Simulation summary

Q: What does r²SCAN+rVV10 give for Cl6GdIr (C2)?
A: The modulus of the Gd atomic spin moment with SO coupling is 6.91 μB and the total spin magnetic moment with spin-orbit coupling is 6.97 μB per formula unit.

Q: What does r2SCAN give for CoCrIrMo (Pmmm)?
A: The modulus of the Mo atomic spin moment with SO coupling is 0.49 μB, the modulus of the Cr atomic spin moment with SO coupling is 2.30 μB, the modulus of the Co atomic spin moment with SO coupling is 1.33 μB and the total spin magnetic moment with spin-orbit coupling is 0.59 μB per formula unit.

Task: estimate the r2SCAN result for Fr2KAmF6 (Fm-3m).
Answer: modulus of the Am atomic spin moment with SO coupling 5.19 μB and total spin magnetic moment with spin-orbit coupling 5.83 μB per formula unit

Task: estimate the r²SCAN+rVV10 result for Cl8Cu2NaTe (P-1).
Answer: modulus of the Cu atomic spin moment with SO coupling 0.35 μB and total spin magnetic moment with spin-orbit coupling 0.99 μB per formula unit

Task: estimate the r2SCAN result for GdMn4PaSi4 (P4/mmm).
Answer: modulus of the Gd atomic spin moment with SO coupling 7.11 μB, modulus of the Mn atomic spin moment with SO coupling 3.21 μB and total spin magnetic moment with spin-orbit coupling 7.40 μB per formula unit

Task: estimate the r2SCAN result for PdPt14Ru (P4/mmm).
Answer: modulus of the Ru atomic spin moment with SO coupling 1.50 μB

Task: estimate the r²SCAN+rVV10 result for Cm3AsSe2 (Immm).
Answer: magnitude of the Cm spin magnetic moment with spin-orbit coupling 6.59 μB

Task: estimate the r²SCAN+rVV10 result for BrI2Pu (Immm).
Answer: modulus of the Pu atomic spin moment with SO coupling 4.66 μB and total spin magnetic moment with spin-orbit coupling 4.86 μB per formula unit

Q: What does r²SCAN+rVV10 give for Br4PuRb2 (C2/m)?
A: The modulus of the Pu atomic spin moment with SO coupling is 5.27 μB and the total spin magnetic moment with spin-orbit coupling is 5.87 μB per formula unit.

Task: estimate the r²SCAN+rVV10 result for ordered K0.5Li0.5PuTe2 (Cmcm).
Answer: modulus of the Pu atomic spin moment with SO coupling 4.79 μB

Task: estimate the r2SCAN result for CuNi6Pt12 (R-3).
Answer: modulus of the Ni atomic spin moment with SO coupling 0.96 μB, modulus of the Pt atomic spin moment with SO coupling 0.26 μB and total spin magnetic moment with spin-orbit coupling 8.39 μB per formula unit

Q: What does r2SCAN give for MoPt6V (C2/m)?
A: The modulus of the V atomic spin moment with SO coupling is 1.62 μB.